Compound & Space group & Case & Theory & Remark & Result \\
\hline
AuPd$_{2}$Fe & No. 123 & spiral order, spins rotating in 120° steps & PBEsol & - & DOS near E$_{F}$ (about ±0.4 eV) 0.848 states/eV per atom; maximum spin magnetic moment on a single atom 3.021 Bohr magnetons; energy relative to the FM-initialized state 94.43 meV per Fe atom \\
PdSiTe & Pca21 & +3% biaxial strain in the (100) plane, other dimensions held & TM & doubtful: the average over energy may be far from the value at the Fermi level itself, and can even change the other way & DOS near E$_{F}$ (about ±0.4 eV) 0.248 states/eV per atom \\
ordered SnSe$_{1.25}$Te$_{0.75}$ & No. 156 & - & r2SCAN & - & DOS near E$_{F}$ (about ±0.4 eV) 0.447 states/eV per atom \\
Ti2FeNi9 & P4/mmm & - & PBEsol & - & DOS near E$_{F}$ (about ±0.4 eV) 0.596 states/eV per atom; DOS spin polarization near E$_{F}$ -22.06 %; maximum spin magnetic moment on a single atom 3.018 Bohr magnetons \\
Pb3Si4C5 & P3m1 & - & MS-B86bl & - & DOS near E$_{F}$ (about ±0.4 eV) 0.259 states/eV per atom \\
TiNiAl6 & C2 & -0.8% uniaxial strain along [100] & HSE06 & - & DOS near E$_{F}$ (about ±0.4 eV) 0.292 states/eV per atom; strain energy E$_{s}$ 0.468 meV per atom; uniaxial stress (+ tensile, − compressive) -1.311 GPa \\
PbRhIrSc$_{3}$ & No. 139 & ordered I4/mmm structure with 80% unlike-atom pairs & BEEF-vdW & - & DOS near E$_{F}$ (about ±0.4 eV) 0.604 states/eV per atom \\
ordered Zr$_{0.5}$Ti$_{0.5}$Co & No. 123 & ordered P4/mmm structure with 33% unlike-atom pairs & r2SCAN & doubtful: the cells may be in different spin or electronic states, so their differences needn't come from the stated change & DOS near E$_{F}$ (about ±0.4 eV) 0.933 states/eV per atom; ΔE vs. Fm$\bar{3}$m order 123.5 meV per atom \\
ordered Ta$_{1.5}$Nb$_{1.5}$W$_{2}$Mo$_{2}$ & No. 38 & ordered Amm2 structure with 67% unlike-atom pairs & PBEsol & - & DOS near E$_{F}$ (about ±0.4 eV) 0.621 states/eV per atom; arithmetic mean of the Voigt and Reuss shear moduli 100.7 GPa; polycrystalline Young's modulus (Hill) 266.6 GPa; ΔE vs. Cmmm order 0.299 meV per atom; Poisson's ratio ν$_{H}$ in the Hill approximation 0.324; polycrystalline longitudinal sound velocity 5.233 km s⁻¹ \\
GaNiSe$_{2}$ & No. 31 & - & SOGGA & - & DOS near E$_{F}$ (about ±0.4 eV) 0.624 states/eV per atom \\
Ru$_{3}$AgNi$_{2}$Pt$_{2}$ & No. 38 & - & r2SCAN & doubtful: the average over energy may be far from the value at the Fermi level itself, and can even change the other way & DOS near E$_{F}$ (about ±0.4 eV) 1.336 states/eV per atom \\
GeTe$_{2}$ & No. 205 & - & LDA & doubtful & DOS near E$_{F}$ (about ±0.4 eV) 0.457 states/eV per atom \\